DFT results

Task: estimate the PBEsol + defect scattering theory result for interstitial N next to a vacancy of Al in AuAl [P21/m] (vacancy on the 2e Al site whose nearest neighbor is Au at 2.59 Å, in a hole beside the vacant site, cell with β = 92°) (remark: not checked against measurements; only metastable, as the same atoms are lower as a pair).
Answer: direction-averaged residual resistivity per atomic percent in the dilute limit 32.3 μΩ cm per at.%

Task: estimate the RPBE + defect scattering theory result for an Al vacancy defect neighboring N in an interstitial position in trigonal Cu2Al3 [P-3m1] (Al vacancy at Wyckoff 1a) (remark: not checked against measurements; only metastable, as the same atoms are lower as a pair).
Answer: direction-averaged residual resistivity per atomic percent in the dilute limit 28.8 μΩ cm per at.%

Q: What does PBEsol + defect scattering theory give for C at a vacancy of Cu near Cu on Al's site in Cu3Al [Pmmn] (with the a axis shorter than b) (remark: not checked against measurements; another form has nearly the same energy)?
A: The direction-averaged residual resistivity per atomic percent in the dilute limit is 12.8 μΩ cm per at.%.

Q: What does PBEsol + defect scattering theory give for a vanadium vacancy defect neighboring C in an interstitial position in tetragonal vanadium trialuminide (Al3V) [I4/mmm] (Al3Ti-type structure) (remark: not checked against measurements; only the initial slope, as a whole at.% may add far less; may not be converged with the cell's size; probably only metastable against splitting into two defects)?
A: The direction-averaged residual resistivity per atomic percent in the dilute limit is 415 μΩ cm per at.%.

Q: What does LAK + defect scattering theory give for substitutional N (N_Cu) in the off-centre configuration in monoclinic CuAl [C2/m] (Cu site, Wyckoff position 4i, nearest neighbor Al at 2.38 Å, β = 125°) (remark: not checked against measurements; another form may be the real one; another form has nearly the same energy)?
A: The direction-averaged residual resistivity per atomic percent in the dilute limit is 20.0 μΩ cm per at.%.

Task: estimate the PBEsol + defect scattering theory result for an Al vacancy defect neighboring O in an interstitial position in trigonal Ni2Al3 [P-3m1] (V_Al at Wyckoff 2d) (remark: not checked against measurements; only metastable, as the same atoms are lower as a pair).
Answer: direction-averaged residual resistivity per atomic percent in the dilute limit 28.9 μΩ cm per at.%

Task: estimate the PBEsol + defect scattering theory result for interstitial H next to a vacancy of Zr in ZrSi2 [Cmcm] (remark: not checked against measurements).
Answer: direction-averaged residual resistivity per atomic percent in the dilute limit 35.6 μΩ cm per at.%